intermetallic Zr<sub>5</sub>MoCu<sub>2</sub> [I4/mmm] / PBEsol / N(E) within ~0.2 eV of E<sub>F</sub>: 1.120 states/eV per atom
SrIr<sub>2</sub>O<sub>6</sub> (strontium iridium oxide) [P-31m], [0001] axis strained uniaxially by +1.5% / HSE06 / N(E) within ~0.2 eV of E<sub>F</sub>: 0.105 states/eV per atom / spin polarisation near the Fermi level: -100 % / max. atomic spin moment m<sub>s</sub>: 1.102 μB
Ge<sub>2</sub>Pb<sub>9</sub>C<sub>5</sub> [R3m] / r²SCAN / volumetric mass density: 9.594 g cm⁻³ / ⟨d<sub>NN</sub>⟩: 2.381 angstrom / cell parameter a: 3.336 angstrom / cell length c: 111.5 angstrom / Pb-site bond distance averaged over the first neighbor shell: 2.779 angstrom
Ge<sub>2</sub>Si<sub>2</sub>C [Imm2], at p = 8 GPa / PBEsol / V/N: 16 Å^3/atom
MgCdZnHgTe<sub>4</sub> [Pmm2] / r²SCAN / electron band mass: 0.10 m₀
MgNb<sub>2</sub>O<sub>6</sub> (magnesium niobium oxide) [P-31m], in the MgV<sub>2</sub>O<sub>6</sub> lattice / HSE06 (remark: doubtful: two programs disagree under PBEsol) / m<sub>h</sub>* (harmonic average over directions): 1.687 m₀
CoAg<sub>2</sub>Sb<sub>8</sub> (cobalt silver antimonide) [P-1] / HSE06 / computed VBM–CBM gap: 0.0 eV
Mg<sub>2</sub>CrN<sub>3</sub> (magnesium chromium nitride) [C2/c] / SevenNet-l3i5 (machine-learned potential) (remark: without LO-TO splitting) / top zone-centre optical mode: 780 cm-1